First-principles data

Crystal  Symmetry  Method  Remark  Result
VCrSe3  R-3, #148  r²SCAN  -  plasma frequency 0.62 eV; rms Fermi velocity 1.28 ×10⁵ m/s; resistivity times mean free path 191 ×10⁻¹⁶ Ω m²; lowest plasma frequency 0.56 eV; highest plasma frequency 0.72 eV; resistivity times mean free path along best axis 183 ×10⁻¹⁶ Ω m²
RuN4H14S2O6  P2_1/c, #14  r²SCAN+rVV10  -  mean Bader basin volume (Ru) 13.7 Å³; mean Bader basin volume (O) 15.8 Å³; mean Bader basin volume (N) 13.5 Å³; mean Bader basin volume (H) 3.0 Å³; mean Bader basin volume (S) 7.8 Å³
mascagnite (N2H8SO4)  -  r²SCAN+rVV10  -  electrons per atom (filled shells, N 2p) 4.2; band centre from the valence band top (filled shells, N 2p) -6.88 eV; electrons per atom (filled shells, H 1s) 0.5; band centre from the valence band top (filled shells, H 1s) -7.06 eV; electrons per atom (filled shells, S 3p) 1.2; band centre from the valence band top (filled shells, S 3p) -5.47 eV
Ba2Au2SbAs  P-6m2  HSE  -  computed band gap 0.00 eV
Ag9Pd4Sc11  Cmmm, #65  r²SCAN  -  electrons per atom (filled shells, Sc 3d) 1.8; band centre from the Fermi level (filled shells, Sc 3d) -1.90 eV; electrons per atom (filled shells, Pd 4d) 9.3; band centre from the Fermi level (filled shells, Pd 4d) -3.76 eV; electrons per atom (filled shells, Ag 4d) 9.7; band centre from the Fermi level (filled shells, Ag 4d) -5.22 eV
Mn3NiCl8  C222, #21  r²SCAN+U  -  net magnetic moment 0.00 μB/atom
CuBSeS  I2_12_12_1, #24  r²SCAN  -  bulk over shear modulus 1.82; longitudinal sound speed 6.13 km/s; transverse sound speed 3.45 km/s; mean sound speed 3.84 km/s; Debye temperature 460 K; minimum lattice thermal conductivity 1.2 W/(m K)
ZnAuNi2  P4/mmm, #123  r²SCAN  metallic, and in good metals electrons carry most of the heat  bulk over shear modulus 2.67; longitudinal sound speed 4.66 km/s; transverse sound speed 2.33 km/s; mean sound speed 2.61 km/s; Debye temperature 332 K; minimum lattice thermal conductivity 0.95 W/(m K)
ordered Ba0.5Ca0.5Ag  P4/mmm, #123  r²SCAN  -  interband ε2 (3 eV) 7.0; interband ε2 (5 eV) 3.3
Sn5Al2Ca4  P2/m, #10  r²SCAN  -  resistivity times mean free path along worst axis 42.4 ×10⁻¹⁶ Ω m²
MnAg2Cl4  I-42m, #121  r²SCAN+U+rVV10  -  distance to the next valence band of its spin 0.00 eV
PtPdF6  P2_1/c, #14  r²SCAN  -  shear modulus 18.7 GPa; Young's modulus 48.5 GPa; Poisson ratio 0.30; density 6.37 g/cm³; hydrostatic bulk modulus 38.9 GPa; universal anisotropy index 8.0